We ran r2SCAN with spin–orbit coupling on BaBi2O4 (C2/m) and found that its valence-band spin splitting Δ_v is 0.00 meV, its k-linear spin-splitting coefficient of the valence band is 0.00 eV Å, its SOC-induced conduction-band spin splitting is 0.00 meV and its CB spin-splitting coefficient α is 0.00 eV Å.
When ZnMo2O7 (P2_1) is calculated with r2SCAN with spin–orbit coupling, the valence-band spin splitting Δ_v is 0.00 meV, the SOC-induced conduction-band spin splitting is 18 meV and the CB spin-splitting coefficient α is 0.12 eV Å.
When Sr2ZrTe4 (Pbam) is calculated with r2SCAN with spin–orbit coupling, the valence-band spin splitting Δ_v is 0.00 meV, the k-linear spin-splitting coefficient of the valence band is 0.00 eV Å, the SOC-induced conduction-band spin splitting is 0.00 meV and the CB spin-splitting coefficient α is 0.00 eV Å.
When Rb3PbHg2F9 (P-3m1) is calculated with r2SCAN with spin–orbit coupling, the valence-band spin splitting Δ_v is 0.00 meV, the k-linear spin-splitting coefficient of the valence band is 0.00 eV Å, the SOC-induced conduction-band spin splitting is 0.00 meV and the CB spin-splitting coefficient α is 0.00 eV Å.
When Rb2Y2SnS6 (C2/m) is calculated with r2SCAN with spin–orbit coupling, the valence-band spin splitting Δ_v is 0.00 meV, the k-linear spin-splitting coefficient of the valence band is 0.00 eV Å, the SOC-induced conduction-band spin splitting is 0.00 meV and the CB spin-splitting coefficient α is 0.00 eV Å.
We ran r2SCAN with spin–orbit coupling on KBeInCl4 (P2_1/m) and found that its valence-band spin splitting Δ_v is 0.00 meV, its k-linear spin-splitting coefficient of the valence band is 0.00 eV Å, its SOC-induced conduction-band spin splitting is 0.00 meV and its CB spin-splitting coefficient α is 0.00 eV Å.
We ran r2SCAN with spin–orbit coupling on Ba4CaTi5O15 (P4/mmm) and found that its valence-band spin splitting Δ_v is 0.00 meV, its k-linear spin-splitting coefficient of the valence band is 0.00 eV Å, its SOC-induced conduction-band spin splitting is 0.00 meV and its CB spin-splitting coefficient α is 0.00 eV Å.
When Sr3MgGe2 (Ibam) is calculated with r2SCAN with spin–orbit coupling, the valence-band spin splitting Δ_v is 0.00 meV, the k-linear spin-splitting coefficient of the valence band is 0.00 eV Å, the SOC-induced conduction-band spin splitting is 0.00 meV and the CB spin-splitting coefficient α is 0.00 eV Å.
We ran r2SCAN with spin–orbit coupling on SrCuInSe3 (P2_1/m) and found that its valence-band spin splitting Δ_v is 0.00 meV, its k-linear spin-splitting coefficient of the valence band is 0.00 eV Å, its SOC-induced conduction-band spin splitting is 0.00 meV and its CB spin-splitting coefficient α is 0.00 eV Å.
When BaLa2PtTe5 (P4/mbm) is calculated with r2SCAN with spin–orbit coupling, the valence-band spin splitting Δ_v is 0.00 meV, the k-linear spin-splitting coefficient of the valence band is 0.00 eV Å, the SOC-induced conduction-band spin splitting is 0.00 meV and the CB spin-splitting coefficient α is 0.00 eV Å.
When Na2InAlS4 (I-4) is calculated with r2SCAN with spin–orbit coupling, the valence-band spin splitting Δ_v is 0.00 meV and the SOC-induced conduction-band spin splitting is 0.00 meV.
When Ba2PbUS6 (C2/m) is calculated with r2SCAN with spin–orbit coupling, the valence-band spin splitting Δ_v is 0.00 meV, the k-linear spin-splitting coefficient of the valence band is 0.00 eV Å, the SOC-induced conduction-band spin splitting is 0.00 meV and the CB spin-splitting coefficient α is 0.00 eV Å.
We ran r2SCAN with spin–orbit coupling on ordered MoTe1.5Se0.5 (P-6m2) and found that its valence-band spin splitting Δ_v is 15 meV and its SOC-induced conduction-band spin splitting is 15 meV.
We ran r2SCAN with spin–orbit coupling on NaLiGe2Br6 (C2/c) and found that its valence-band spin splitting Δ_v is 0.00 meV, its k-linear spin-splitting coefficient of the valence band is 0.00 eV Å, its SOC-induced conduction-band spin splitting is 0.00 meV and its CB spin-splitting coefficient α is 0.00 eV Å.
We ran r2SCAN with spin–orbit coupling on LiTaF6 (lithium hexafluorotantalate) (R-3) and found that its valence-band spin splitting Δ_v is 0.00 meV, its k-linear spin-splitting coefficient of the valence band is 0.00 eV Å, its spin-orbit split-off energy of the conduction band is 0.49 eV, its SOC-induced conduction-band spin splitting is 0.00 meV and its CB spin-splitting coefficient α is 0.00 eV Å.
We ran r2SCAN with spin–orbit coupling on C10H10F6N2Ti (Ibam) and found that its valence-band spin splitting Δ_v is 0.00 meV, its k-linear spin-splitting coefficient of the valence band is 0.00 eV Å, its SOC-induced conduction-band spin splitting is 0.00 meV and its CB spin-splitting coefficient α is 0.00 eV Å.